{"compound": "MgCd3SSe3", "space_group": "#156", "system": "(0001) in-plane biaxial strain of -4.5%", "method": "r2SCANh", "calculated band gap [eV]": 1.90}
{"compound": "ZrNb3CrN5", "space_group": "#44", "method": "r2SCAN", "net moment [μB per atom]": 0.21}
{"compound": "Pd2Ag2Sn3", "space_group": "Amm2", "method": "HSE06", "calculated band gap [eV]": 0.00}
{"compound": "Hf2Ni3Cu3", "space_group": "#155", "method": "TPSS", "density of states within about 0.2 eV of the Fermi level [states/eV per atom]": 0.441}
{"compound": "PdGeS", "space_group": "Pca21", "system": "-0.75% biaxial strain in the (010) plane", "method": "r2SCAN", "onset of strong absorption (10 per μm) [eV]": 1.068, "reflectance at 589 nm [%]": 53.64, "refractive index at 589 nm": 5.102, "extinction coefficient at 589 nm": 2.605, "refractive index at 193 nm": 1.457, "extinction coefficient at 193 nm": 1.819}
{"compound": "ZrSiC2", "space_group": "#156", "system": "(0001) in-plane biaxial strain of -1.5%", "method": "PBEsol", "energy relative to the unstrained cell [meV/atom]": 5.794, "mean in-plane stress, positive in tension [GPa]": -4.561}
{"compound": "ordered TiI2.5Br0.5", "space_group": "#38", "system": "(001) in-plane biaxial strain of +3%", "method": "HSE06+D3", "lattice constant a [Å]": 6.532, "lattice constant b [Å]": 13.16, "lattice constant c [Å]": 7.095, "density [g/cm³]": 4.412, "mean distance to the nearest neighbour [Å]": 2.693, "shortest distance from Br to its first shell of neighbours [Å]": 2.518}
{"compound": "TiTaCu5Pt", "space_group": "Pmm2", "system": "-2.4% biaxial strain in the (001) plane", "method": "EAM (force field)", "energy relative to the unstrained cell [meV/atom]": 9.006, "mean in-plane stress, positive in tension [GPa]": -4.611}
{"compound": "brookite TiO2", "space_group": "#61", "system": "[001]–[100] shear strain: +5.4%", "method": "SevenNet-l3i5+D3(BJ) (machine-learned potential)", "energy relative to the unstrained cell [meV/atom]": 9.055, "shear stress [GPa]": 4.954}
{"compound": "HfWS2Te2", "space_group": "P3m1", "method": "SevenNet-0 (machine-learned potential)", "remark": "doubtful: it includes the strain energy of another functional's geometry", "energy of formation [eV per atom]": -0.78}
{"compound": "FeCl2F6", "space_group": "#148", "system": "lattice fixed to that of OsCl2F6", "method": "r2SCAN+D3(BJ)", "remark": "doubtful", "mean distance to the nearest neighbour [Å]": 1.793, "mean distance from the Fe site to its 6 nearest neighbours [Å]": 1.763}
{"compound": "Ag12In3Sn", "space_group": "#123", "method": "r2SCAN", "bulk modulus [GPa]": 91}
{"compound": "HfTi2N3", "space_group": "#12", "system": "(010) in-plane biaxial strain of +1%", "method": "PBEsol", "density of states within about 0.4 eV of the Fermi level [states/eV per atom]": 0.389, "energy relative to the unstrained cell [meV/atom]": 3.915, "mean in-plane stress, positive in tension [GPa]": 6.186}
{"compound": "Sn4N2TeSe", "space_group": "#187", "method": "HSE12", "calculated band gap [eV]": 0.00}
{"compound": "Li2CaAg2P2", "space_group": "R-3m", "system": "-1.6% biaxial strain in the (10-10) plane", "method": "HSE06", "density of states within about 0.2 eV of the Fermi level [states/eV per atom]": 0.025}
{"compound": "Ti6PdSe2", "space_group": "#189", "method": "r2SCAN", "density [g/cm³]": 6.274, "mean distance to the nearest neighbour [Å]": 2.603, "lattice constant a [Å]": 6.975, "lattice constant c [Å]": 3.465, "mean distance from the Ti site to its first shell of neighbours [Å]": 2.883}
{"compound": "TlAgCdS2", "space_group": "#13", "method": "evGW@r2SCAN", "calculated band gap [eV]": 1.79}
{"compound": "ScBr2I", "space_group": "#12", "method": "r2SCAN+D3(BJ)", "energy of formation [eV per atom]": -2.02}
{"compound": "Pb3ZrTi2O9", "space_group": "Pm", "system": "+2.4% uniaxial strain along [001], other dimensions held", "method": "r2SCAN", "remark": "doubtful", "hole mass (harmonic mean over directions) [m_e]": 0.583}
{"compound": "Hf6NiGa2", "space_group": "#189", "system": "[0001] axis strained uniaxially by -1%", "method": "PBEsol+DMFT", "largest lasting moment of a d shell in the paramagnet [μB]": 0.000, "largest instantaneous moment of a d shell [μB]": 1.066, "mass enhancement of the quasiparticles": 1.012}
{"compound": "TiSi2-type RuAl2", "system": "[010] axis strained uniaxially by +3.6%", "method": "AM05", "energy relative to the unstrained cell [meV/atom]": 15.78, "uniaxial stress, positive in tension [GPa]": 9.842}
{"compound": "GeS2", "space_group": "#137", "method": "r2SCAN", "calculated band gap [eV]": 1.59, "measured": "GeS2 (phase not stated): band gap = 3.4 eV"}
{"compound": "Hf2Ir3Ni3", "space_group": "#47", "system": "(010) in-plane biaxial strain of +0.75%", "method": "r2SCAN", "lattice constant a [Å]": 3.882, "lattice constant b [Å]": 3.841, "lattice constant c [Å]": 7.618, "density [g/cm³]": 16.22, "mean distance to the nearest neighbour [Å]": 2.698, "shortest distance from Ir to its first shell of neighbours [Å]": 2.685}
{"compound": "Fe2Pt3Ni2", "space_group": "Cm", "system": "-2% biaxial strain in the (010) plane", "method": "PBEsol", "net moment [μB per atom]": 1.12}